Computed values

FeRuBa2O6 (Fm-3m) (-0.75% [111] uniaxial strain) was studied in PET-OMat-S (machine-learned potential), where its energy difference ΔE with respect to the unstrained lattice equals 0.513 meV atom⁻¹ and its uniaxial stress (tension positive) equals -1.715 GPa.
Within rigid-ion Morse (force field), Zr2SrBaO6 (Imm2) (-2% [100] uniaxial strain) is found to have an energy difference ΔE with respect to the unstrained lattice of 4.216 meV atom⁻¹ and a uniaxial stress (tension positive) of -4.672 GPa.